3R-MoSe2 (R3m), -2.4% uniaxial strain along [0001] / r2SCAN+D3(BJ) / mean ε_trans: 0.180 %